Tetrakis(dimethylamido)hafnium adsorbed on a full inhibitor layer of trimethoxy(propyl)silane (bound by Si(nPr)(OMe)3 + H* → SiC5H13O2* + CH4O; 2.0 per nm²) on amorphous WO3 with 4.1 OH per nm² (a model of tungsten's native oxide) (1.46 nm² cell) was studied in HSE06-D3(BJ)//r²SCAN+rVV10 (remark: not checked against measurements; its electronic state is in doubt; may be too low, as electrons probably enter the slab's coarsely sampled conduction band; one patch of a glass that a learned potential made; the adsorbed precursor has a lower state, perhaps behind a barrier), where its molecular adsorption energy (negative if bound) equals -0.62 eV.